r2SCAN gives O_i (q = 0) in orthorhombic VTiW2O8 (#44) (36-atom cell) (remark: doubtful) a maximum local spin moment of 1.659 μ_B. HSE06 predicts that a tetragonal Ni3PtCo(110) slab (#107) (3.6 Å film) has a DOS within ~0.2 eV of EF of 0.264 states/eV per atom, a spin polarisation in the vicinity of the Fermi level of -21.33 % and a maximum local spin moment of 2.226 μ_B. WC predicts that the (110) surface of WNi2 (Immm) (10.6 Å film) has a WF of 4.93 eV. PET-OMat-S (machine-learned potential) predicts that an orthorhombic NiCoSi4(100) slab (#59) (7.5 Å film) has a surface energy γ of 1.47 J m⁻². r2SCAN predicts that O_i (q = 0) in rhombohedral Y4CaSrS8 (#160) (28-atom cell, from the pure elements) has a formation energy E_f of -1.08 eV. SevenNet-0 (machine-learned potential) gives Va_S (q = 0) (site 1 of 3) in monoclinic Y6BS5 (#12) (36-atom cell, from the pure elements) a formation energy E_f of 4.61 eV. MS-PBEl predicts that Be_Cd (q = 0) in trigonal CdBeSSe (#156) (36-atom cell, from the pure elements) (remark: doubtful: it includes the strain energy of another functional's geometry) has a formation energy E_f of -1.16 eV. r2SCAN+D3(BJ) predicts that C_O (next to 1 Ge) in hexagonal Bi2Ge3O9 (#176) (1 in 18) has a net spin magnetization integrated over the cell of 2 μ_B and a maximum local spin moment of 1.070 μ_B. PBEsol gives hexagonal Sc2AsTe (#194) a formation energy of -1.41 eV/atom. r2SCAN gives Pd_In in alpha-copper indium diselenide (1 in 8) a lattice constant a of 5.805 Å, a cell length c of 11.46 Å, a ⟨dNN⟩ (dopant site, 4-fold coordination) of 2.488 Å and a relative change in volume per atom of -1.797 %. HSE06 gives a perovskite calcium hafnium sulfide(100) slab (3.5 Å film) a calculated lowest direct bandgap of 1.430 eV. HSE06 gives a (100) surface slab of Rh5Ta4 (about 8 Å thick ({110} on the underlying cubic axes), with Co for the outermost Rh) a spin polarisation in the vicinity of the Fermi level of 8.64 %. HSE06 predicts that a hexagonal TlPdGd(10-10) slab (#189) (13.3 Å film) (remark: doubtful: it includes the strain energy of another functional's geometry) has a surface energy γ of 1.18 J m⁻². PBEsol gives an orthorhombic Sn2InPd8(001) slab (#71) (18.2 Å film) a surface energy γ of 1.56 J m⁻². LDA predicts that hexagonal InAu6Sb (#187) has a DOS within ~0.4 eV of EF of 0.333 states/eV per atom. PET-OMAD-S (machine-learned potential) predicts that a neutral Al vacancy (next to 9 Al, 1 Ni and 1 Ru) in RuNiAl12 (Amm2) (28-atom cell, from the pure elements) (remark: doubtful: a label or description may not fit the structure that was computed) has a formation energy E_f of -0.07 eV. PBEsol gives SrAu2SiSe4 (I222) a mh* (harmonic average over directions) of 0.366 m₀, an isotropic shear modulus μ (Hill approximation) of 8.74 GPa, a Young's modulus (Voigt–Reuss–Hill average) of 24.02 GPa, a Poisson's ratio (Hill) of 0.375 and a polycrystalline longitudinal sound velocity of 2.540 km s⁻¹. PBEsol predicts that H_i (q = 0) in tetragonal Al5RuTaTi (#123) (32-atom cell) has a DOS within ~0.4 eV of EF of 0.613 states/eV per atom. PBEsol predicts that KGaS2 (Pna21) has a formation energy of -1.01 eV/atom. BEEF-vdW gives orthorhombic Ti5C4O (#71) a DOS within ~0.2 eV of EF of 0.275 states/eV per atom. CAM-B3LYP gives S_Cl (site 2 of 2) in rhombohedral RbCl (rubidium chloride) (#160) (25% S) a calculated maximum gap around the Fermi energy of 2.797 eV, a calculated electronic gap between occupied and empty levels of 0.000 eV and a net spin magnetization integrated over the cell of 1 μ_B. Experiment gives undoped RbCl (rocksalt, Fm-3m) a band gap of 8.2 eV (80 K, direct, Γ15(3/2)-Γ1 interband threshold, optical absorption). HSE06 predicts that orthorhombic LuSeO3Cl (#62) has a calculated lowest direct bandgap of 6.202 eV. HISS gives an orthorhombic FeNb8(010) slab (#69) (9.7 Å film) a calculated band gap Eg of 0.00 eV. r2SCAN gives Ta_Sc in tetragonal NbTiSc2Ge2 (#115) (1 in 8) a substitution energy E_sub of 1.24 eV. LDA gives H_i (q = 0) in tetragonal La6CaTe8 (#139) (30-atom cell) (remark: doubtful) a DOS within ~0.4 eV of EF of 0.457 states/eV per atom. v2-sregTM predicts that trigonal Cu3Ni3Co4 (#156) has a DOS within ~0.4 eV of EF of 0.879 states/eV per atom, a spin polarisation in the vicinity of the Fermi level of -62.82 % and a maximum local spin moment of 1.760 μ_B. r2SCAN+SOC predicts that tetragonal LaBaS2F (#129) has a formation energy of -2.96 eV/atom. PBEsol predicts that Sn_Al (site 1 of 2) in orthorhombic AlGaMn (#38) (1 in 12) has a lattice constant a of 4.209 Å, a b lattice parameter of 5.251 Å, a cell length c of 8.454 Å, a ⟨dNN⟩ (dopant site, 10-fold coordination) of 2.769 Å and a relative change in volume per atom of 1.162 %. HSE06 gives monoclinic Zn4Hg2SeTe5 (#8) a calculated maximum gap around the Fermi energy of 1.102 eV and a calculated electronic gap between occupied and empty levels of 1.102 eV. MEAM (force field) predicts that the (001) surface of Pt5Ni4 (C2/m) (7.6 Å film) has a surface energy γ of 1.84 J m⁻². HSE06 gives an orthorhombic RhNb(110) slab (#51) (5.1 Å film) (remark: doubtful: it includes the strain energy of another functional's geometry) a surface energy γ of 2.52 J m⁻². HSE06 gives Hf_Ta (next to 4 Ta and 4 W) in rhombohedral W3Ta4 (#166) (1 in 16) a substitution energy E_sub of 0.80 eV.